First-principles data

| Compound | Symmetry | Method | Result |
|---|---|---|---|
| NH4AgBr3 | No. 115 | r²SCAN | field gradient Vzz (N) 0.06 ×10²¹ V/m²; field gradient's asymmetry (N) 0.00; quadrupole coupling size (N) 0.028 MHz; highest NQR line (N) 0.021 MHz; field gradient Vzz (H) 3.04 ×10²¹ V/m²; field gradient's asymmetry (H) 0.00 |
| KNpF6 | No. 166 | r2SCAN+U | formation energy -3.45 eV/atom |
| YNi2Zn10 | No. 69 | r²SCAN | resistivity times mean free path along worst axis 15.1 ×10⁻¹⁶ Ω m² |
| CsLiPbCl4 | No. 11 | r2SCAN shifted to the HSE06 gap + SOC | onset of direct absorption at 1 per μm 4.40 eV; computed onset above band gap 0.09 eV; onset of direct absorption at 10 per μm 4.40 eV; direct absorption at 589 nm 0.00 per μm; efficiency of an ideal solar cell 0.5 μm thick by direct absorption 0.0 % |